Calculated properties

| Compound | System | Method | Remark | Result |
|---|---|---|---|---|
| Sr–Ba pair (neutral atoms, isolated) | for the lowest-energy unrestricted determinant found | scalar-relativistic Hartree-Fock | unlike r2SCAN's | net number of unpaired spins (3.5 Å apart) 0.00 |
| Kr–Ta pair (neutral atoms, isolated) | for the lowest-energy unrestricted determinant found | scalar-relativistic r²SCAN | - | net number of unpaired spins (0.35 Å apart) 1; net number of unpaired spins (0.4 Å apart) 1; net number of unpaired spins (0.45 Å apart) 3; net number of unpaired spins (0.5 Å apart) 1; net number of unpaired spins (0.6 Å apart) 1; net number of unpaired spins (0.7 Å apart) 1 |
| Ga–I pair (neutral atoms, isolated) | for the lowest-energy unrestricted determinant found | scalar-relativistic r²SCAN | spin-contaminated, so the true ground state's may differ | net number of unpaired spins (0.6 Å apart) 0.00 |
| an isolated pair of neutral He and Ru atoms | lowest electronic state found, spin-unrestricted | scalar-relativistic MP2 | unlike r2SCAN's | net number of unpaired spins (0.125 Å apart) 0.00; net number of unpaired spins (0.15 Å apart) 0.00; net number of unpaired spins (0.25 Å apart) 0.00 |
| an isolated pair of neutral Ne and Fe atoms | lowest electronic state found, spin-unrestricted | scalar-relativistic ωB97M-V | unlike r2SCAN's | net number of unpaired spins (0.25 Å apart) 0.00; net number of unpaired spins (1.3 Å apart) 2 |
| Zn–W pair (neutral atoms, isolated) | for the lowest-energy unrestricted determinant found | scalar-relativistic Hartree-Fock | unlike r2SCAN's | net number of unpaired spins (0.35 Å apart) 2; net number of unpaired spins (0.6 Å apart) 4; net number of unpaired spins (0.9 Å apart) 4; net number of unpaired spins (1 Å apart) 4; net number of unpaired spins (1.1 Å apart) 4; net number of unpaired spins (1.2 Å apart) 4 |
| Ta–Os pair (neutral atoms, isolated) | for the lowest-energy unrestricted determinant found | scalar-relativistic PBE0 | unlike r2SCAN's | net number of unpaired spins (0.6 Å apart) 3; net number of unpaired spins (0.9 Å apart) 1 |
| an isolated pair of neutral Na and Nb atoms | lowest electronic state found, spin-unrestricted | scalar-relativistic r²SCAN | spin-contaminated, so the true ground state's may differ | net number of unpaired spins (1.6 Å apart) 4; net number of unpaired spins (1.8 Å apart) 4; net number of unpaired spins (2.6 Å apart) 4 |
| As–Kr pair (neutral atoms, isolated) | for the lowest-energy unrestricted determinant found | scalar-relativistic r²SCAN | - | net number of unpaired spins (0.3 Å apart) 1; net number of unpaired spins (0.35 Å apart) 1; net number of unpaired spins (0.4 Å apart) 1; net number of unpaired spins (0.45 Å apart) 1; net number of unpaired spins (0.5 Å apart) 3; net number of unpaired spins (0.6 Å apart) 3 |
| an isolated pair of neutral Ni and Ta atoms | lowest electronic state found, spin-unrestricted | scalar-relativistic r²SCAN | - | net number of unpaired spins (1.4 Å apart) 3; net number of unpaired spins (1.5 Å apart) 3; net number of unpaired spins (1.6 Å apart) 3; net number of unpaired spins (1.8 Å apart) 3; net number of unpaired spins (2 Å apart) 3 |
| P–Cl pair (neutral atoms, isolated) | for the lowest-energy unrestricted determinant found | scalar-relativistic PBE0 | unlike r2SCAN's | net number of unpaired spins (0.4 Å apart) 2; net number of unpaired spins (0.45 Å apart) 2; net number of unpaired spins (0.5 Å apart) 2; net number of unpaired spins (0.6 Å apart) 2; net number of unpaired spins (0.7 Å apart) 2 |
| Cu–I pair (neutral atoms, isolated) | for the lowest-energy unrestricted determinant found | scalar-relativistic PBE0 | unlike r2SCAN's | net number of unpaired spins (0.3 Å apart) 2; net number of unpaired spins (0.4 Å apart) 2; net number of unpaired spins (0.6 Å apart) 0.00 |